{"formula": "elementary step CHCCHCHCCH* + * → CHCCHCHCC* + H* on Mo(111)", "xc": "rev-vdW-DF2", "C-H distance in the transition state (breaking bond) [Å]": 1.54, "magnitude of the transition state's imaginary frequency (rigid slab) [cm-1]": 1010, "net Bader charge on the adsorbate in the transition state [e]": -2.95, "zero-point correction to the forward barrier [eV]": -0.12}
{"formula": "gas-phase dissociative electron attachment e⁻ + Hf(MeCp)(NMe2)2 → Hf(NMe2)2⁻ + MeCp", "xc": "ωB97M-V//ωB97X-D3(BJ)", "remark": "not checked against measurements", "thermochemical threshold energy at 0 K [eV]": 4.21}
{"formula": "Cr(CO)6 in solid form", "case": "orthorhombic molecular crystal, Pnma (No. 62), Z = 4", "xc": "PBE0-D4//rev-vdW-DF2", "remark": "the same calculation in rev-vdW-DF2 missed its lab check on differences between like compounds", "static sublimation energy (no vibrations) [kJ/mol]": 74.7, "sublimation enthalpy at 298 K [kJ/mol]": 69.9, "D4 dispersion part of the static sublimation energy [kJ/mol]": 76.6}
{"formula": "Lu-substituted wurtzite Al0.83Sc0.17N (8.33% cation-site substitution)", "case": "fully relaxed, single Al36Sc8Lu4N48 SQS, single domain", "xc": "PBEsol", "remark": "the same calculation in r2SCAN+rVV10 missed its lab check", "piezoelectric constant d33 [pm/V]": 17.5, "piezoelectric constant d31 [pm/V]": -6.6, "piezoelectric constant d15 [pm/V]": -3.0, "piezoelectric constant d33,f of a clamped film (along c) [pm/V]": 10.08}
{"formula": "hydroxylated monoclinic ZrO2 (-111) surface with a bridging OH density of 4.5 nm⁻²", "case": "reaction Ru(tmm)(CO)3 → Ru(tmm)(CO)2* + CO (Ru(tmm)(CO)3 = tricarbonyl(trimethylenemethane)ruthenium) at a full inhibitor layer of butanal (bound by butanal + H* → C4H9O*; 3.0 per nm²), less one molecule per cell,, cell footprint 1.33 nm²", "xc": "rev-vdW-DF2//r2SCAN+rVV10", "remark": "not checked against measurements", "transition-state energy (relative to the separated reactants) [eV]": 1.08, "activation barrier (from the adsorbed state) [eV]": 1.86, "shift of the transition-state energy by the inhibitor (inhibited less uninhibited surface, each at its best site) [eV]": 0.15, "reaction energy (from the separated reactants to the adsorbed products) [eV]": 0.94, "reaction energy (from the separated reactants to the separated products) [eV]": 0.87}
{"formula": "Lu-substituted wurtzite Al0.75Sc0.25N (4.17% cation-site substitution)", "case": "fully relaxed, single Al34Sc12Lu2N48 SQS, single domain", "xc": "LDA", "remark": "not checked against measurements", "elastic constant C11 [GPa]": 314, "elastic constant C12 [GPa]": 154, "elastic constant C13 [GPa]": 137, "elastic constant C33 [GPa]": 220, "elastic constant C44 [GPa]": 100}
{"formula": "monoclinic HfO2", "sg": "P21/c, no. 14", "case": "Ca-for-Hf substitution", "xc": "r²SCAN", "unpaired electrons (charge 0)": 0.0, "unpaired electrons (charge -1)": 1, "unpaired electrons (charge -2)": 0.0}
{"formula": "cubic Sc2O3", "sg": "Ia-3, no. 206", "case": "Cr interstitial, using elemental reference phases for the atomic chemical potentials", "xc": "HSE06", "remark": "a lower state may be missing; a hybrid suits this metal reservoir poorly; not checked against measurements", "formation energy with Fermi level at valence band top (charge 0) [eV]": 4.89}
{"formula": "free-standing monolayer phosphorene", "xc": "rev-vdW-DF2", "remark": "such values missed their lab check", "valence band maximum relative to the vacuum level [eV]": -5.16}
{"formula": "bare Si(100) p(2×2) surface with tilted dimers", "case": "Mo atom (in Cl2MoO; bonded to O and 2 Cl, and to Si of the surface) of reacted MoOCl4 (split into Cl2MoO (on Si) and 2 × Cl (on Si)), surface coverage 0.85 nm⁻²", "xc": "r2SCAN ΔSCF on r2SCAN+rVV10 geometries", "remark": "its lab check passed, but had no case like this; its calibration, in a metal, may not carry over; other products may be lower; less sure, as electrons probably drifted into a level that the hole pulls down; less sure for a transition metal in a compound", "core-level Mo 3d5/2 binding energy (from the vacuum level of the adsorbate-free surface, calibrated to one measured line) [eV]": 234.28}
{"formula": "β-Si3N4", "sg": "P63/m", "case": "B on Si's site next to O on N's site, charge -1, spin 1/2, on the N site with 3 Si at a mean 1.74 Å, about C1 symmetry, nucleus: N with 1 B at 1.54 Å and 2 Si at 1.70 to 1.71 Å, 1.54 Å from the atom with the most spin", "xc": "r2SCAN on HSE06 geometries", "remark": "this charge is never the stable one; in a test radical the isotropic part was over 25% off the all-electron value", "isotropic ¹⁴N hyperfine coupling a [MHz]": 18.2, "axial ¹⁴N hyperfine coupling b (A∥ = a + 2b) [MHz]": 1.89}
{"formula": "solid NiCl2", "sg": "R-3m", "case": "etch reaction NiCl2(s) + 2 CH3SH(g) → Ni(SCH3)2(g) + 2 HCl(g)", "xc": "RPBE//r2SCAN+rVV10", "remark": "only r2SCAN+rVV10 has a lab check's verdict; another spin state is close in energy; its electronic state is in doubt", "overall reaction energy per atom removed [eV]": 1.56}
{"formula": "alpha-Al2O3", "sg": "R-3c, no. 167", "case": "In-for-Al substitution, charge 0, atom: O with 3 Al at 1.82 to 1.97 Å and 1 In at 2.02 Å, 2.0 Å from the defect", "xc": "PBEsol ΔSCF on r2SCAN geometries", "remark": "such values missed their lab check", "core-level O 1s binding-energy shift (relative to the perfect crystal) [eV]": -0.01}
{"formula": "He + Be system (two neutral atoms in free space)", "case": "lowest electronic state found, relative to the separated-atom limit", "xc": "scalar-relativistic MP2", "remark": "not checked against measurements", "interaction energy (0.25 Å apart) [eV]": 182.0, "interaction energy (0.3 Å apart) [eV]": 132.2, "interaction energy (0.35 Å apart) [eV]": 98.02, "interaction energy (0.4 Å apart) [eV]": 73.54, "interaction energy (0.45 Å apart) [eV]": 55.60, "interaction energy (0.5 Å apart) [eV]": 42.31}
{"formula": "2-atom Ta cluster on the Cu(111) surface", "case": "lowest-energy flat-lying configuration", "xc": "r2SCAN+rVV10", "shortest Ta-Ta distance within the cluster [Å]": 2.32, "shortest distance to a surface Cu atom [Å]": 2.49, "net Bader charge on the cluster [e]": 0.95, "net Hirshfeld spin moment on the cluster [μB]": 0.5, "adhesion energy against the free cluster frozen in this shape (positive if bound) [eV]": 6.56}
{"formula": "gas-phase reaction SiCl(NMe2)3 → Si(NMe2)3 + Cl", "xc": "ωB97M-V//PBE0-D3(BJ)", "bond dissociation enthalpy at 298 K [kJ/mol]": 508.2, "Gibbs energy of reaction at 298 K and 1 bar [kJ/mol]": 466, "Gibbs energy of reaction at 500 K and 1 bar [kJ/mol]": 437, "Gibbs energy of reaction at 700 K and 1 bar [kJ/mol]": 408}
{"formula": "gas-phase ion-pair formation e⁻ + PH2Ph → PH2⁻ + Ph⁺ + e⁻", "xc": "r2SCAN-D4//ωB97X-D3(BJ)", "remark": "not checked against measurements", "thermochemical threshold energy at 0 K [eV]": 10.31}
{"formula": "Ga adatom on a freestanding GaSe monolayer", "xc": "HSE06", "most stable charge with Fermi level in mid gap [e]": 1, "highest stable charge [e]": 1, "lowest stable charge [e]": -1}
{"formula": "α-quartz SiO2", "sg": "P3221", "case": "interstitial Au, charge +2, spin 1/2, about C2 symmetry, nucleus: O with 2 Si at 1.70 Å and 1 Au at 2.04 Å, 2.04 Å from the atom with the most spin, mean of 2 alike", "xc": "DD-PBE0 on HSE06 geometries", "isotropic ¹⁷O hyperfine coupling a [MHz]": -34.8, "axial ¹⁷O hyperfine coupling b (A∥ = a + 2b) [MHz]": -12.7, "quadrupole coupling eQVzz/h of ¹⁷O [MHz]": 6.90, "net spin on the atom (in its Voronoi cell) [electrons]": 0.070}
{"formula": "a-TiO2 with an OH site density of 4.1 sites/nm²", "case": "reaction O-[C4H12NSi]* + HfCl4 → O-HfCl3* + [C4H12NSi]Cl* at a full inhibitor layer of bis(dimethylamino)dimethylsilane (bound by SiMe2(NMe2)2 + H* → SiC4H12N* + C2H7N; 2.0 per nm²), cell footprint 1.46 nm²", "xc": "optB88-vdW//r2SCAN+rVV10", "remark": "not checked against measurements; one patch of a glass that a learned potential made", "transition-state energy (relative to the separated reactants) [eV]": -0.29, "activation barrier (from the adsorbed state) [eV]": 0.93, "reaction energy (from the separated reactants to the adsorbed products) [eV]": -0.85}
{"formula": "gas-phase dissociative electron attachment e⁻ + SnHMe2 → SnMe2⁻ + H", "xc": "CCSD(T)//ωB97X-D3(BJ)", "remark": "not checked against measurements", "thermochemical threshold energy at 0 K [eV]": 1.16}
{"formula": "[MoF3(OH)(H2O)2]− in water", "case": "spin-3/2 octahedral complex", "xc": "ωB97M-V/SMD//B3LYP-D4 with no outer waters", "HOMO energy [eV]": -7.109, "LUMO energy (may be a diffuse state) [eV]": 0.706, "continuum solvation energy [kJ/mol]": -430.2, "dipole moment (about the center of mass) [D]": 15.82}
{"formula": "an isolated pair of neutral Zr and Ta atoms", "case": "lowest electronic state found, relative to the separate atoms", "xc": "scalar-relativistic r2SCAN", "remark": "not checked against measurements; r2SCAN's free Zr atom has a configuration that isn't the lowest in CCSD(T); lacks spin-orbit coupling, which matters here", "interaction energy (1.8 Å apart) [eV]": -0.140, "interaction energy (2 Å apart) [eV]": -2.710}
{"formula": "an SnS-type monolayer of SnTe", "case": "at -1% biaxial strain, uniform polarization reversal at fixed lattice, s is the path length over all atoms", "xc": "r2SCAN+rVV10", "remark": "not checked against measurements", "energy relative to the start at s = 0.04 Å [meV per 4-atom cell]": 0.9, "energy relative to the start at s = 0.08 Å [meV per 4-atom cell]": 2.8, "energy relative to the start at s = 0.12 Å [meV per 4-atom cell]": 4.3, "energy relative to the start at s = 0.16 Å [meV per 4-atom cell]": 5.4, "energy relative to the start at s = 0.2 Å [meV per 4-atom cell]": 5.5}
{"formula": "HCl adsorbed at the bare (010) face of β-Ga2O3", "case": "not dissociated, surface concentration 0.73E14 cm-2", "xc": "r2SCAN+rVV10", "remark": "the surface is metastable, as it has a lower form; at best metastable, as a reacted form is lower in r2SCAN+rVV10", "shortest bond from adsorbate Cl to surface Ga [Å]": 2.72, "largest change in Cl-H bond length on adsorption [Å]": 0.007}
{"formula": "subsurface interstitial Cl under the Al/Ni-terminated NiAl(110) surface", "case": "1.4 Cl atoms/nm², most stable site 2.15 to 4.3 Å deep", "xc": "rev-vdW-DF2", "vibrational frequency of Cl in the fixed host (lowest of three modes) [cm⁻¹]": 198, "vibrational frequency of Cl in the fixed host (middle of three modes) [cm⁻¹]": 322, "vibrational frequency of Cl in the fixed host (highest of three modes) [cm⁻¹]": 384}
{"formula": "Co(CO)4(ads) → Co(CO)3(ads) + CO(ads) on mixed-terminated (Al/Co) CoAl(110)", "xc": "RPBE//rev-vdW-DF2", "remark": "it probably has a faster way to split; no saddle, as the path falls straight to the products", "energy of the proposed path's top above the adsorbed reactant [eV]": 0.09, "energy of the proposed path's top relative to the gas-phase reactant [eV]": -2.32}
{"formula": "4H-SiC", "case": "vacancy–As defect pair (v_Si–As_Si), 4H polytype, charge -1, spin 1, on the quasi-cubic site of Si and the quasi-cubic site of Si, about C1 symmetry, nucleus: C with 3 Si at 1.83 to 1.85 Å, 3.4 Å from the atom with the most spin", "xc": "r2SCAN on HSE06 geometries", "net spin on the atom (in its Voronoi cell) [electrons]": 0.647}
{"formula": "hexagonal Li2Sb", "sg": "P-62c, no. 190", "case": "r2SCAN lattice parameters and atomic positions", "xc": "LAK + Boltzmann transport with a constant mean free path", "remark": "the same calculation in r2SCAN missed its lab check; a component's sign depends on the scattering that is assumed; may not be converged; so anisotropic that a polycrystal's value can lie far from the mean", "ordinary weak-field Hall coefficient at 295 K (negative if electron-like) (field along a) [×10⁻¹⁰ m³/C]": 31.6, "ordinary weak-field Hall coefficient at 295 K (negative if electron-like) (field along c) [×10⁻¹⁰ m³/C]": -30.5, "ordinary weak-field Hall coefficient at 295 K (negative if electron-like) (averaged over directions) [×10⁻¹⁰ m³/C]": 10.9}
{"formula": "Te + Te system (two neutral atoms in free space)", "case": "classical trajectories on the repulsive branch of the lowest potential curve found, at the stated c.m. energy", "xc": "scalar-relativistic r2SCAN", "remark": "not checked against measurements", "momentum-transfer cross section (at 100 eV) [Å²]": 5.95, "momentum-transfer cross section (at 300 eV) [Å²]": 3.79, "momentum-transfer cross section (at 1000 eV) [Å²]": 2.14, "momentum-transfer cross section (at 3000 eV) [Å²]": 1.14}
{"formula": "cubic BP", "sg": "F-43m, no. 216", "case": "30° Shockley partials, Burgers vector 1/6⟨112⟩, line along ⟨110⟩, glide plane (111), core structure: shuffle set, without the glide set's core column, dipole array with cores 15 Å apart", "xc": "r²SCAN", "remark": "not checked against measurements", "smallest bond angle (at the B core) [degrees]": 102, "largest bond angle (at the B core) [degrees]": 119, "lowest change in an atom's Voronoi volume from the bulk (at the B core) [%]": -4.8, "highest change in an atom's Voronoi volume from the bulk (at the B core) [%]": 29.8}
{"formula": "tetragonal Al3Ta", "sg": "I4/mmm, no. 139", "case": "Ta-on-Al antisite, D0_22 structure, Wyckoff multiplicity 4, site symmetry -4m2", "xc": "PBEsol + dilute-defect thermodynamics", "remark": "not checked against measurements", "effective (Arrhenius) formation energy at 300 °C (stoichiometric crystal) [eV]": 1.71, "effective (Arrhenius) formation energy at 300 °C (0.2 at.% excess Al) [eV]": 3.44, "effective (Arrhenius) formation energy at 300 °C (0.2 at.% excess Ta) [eV]": 0.42}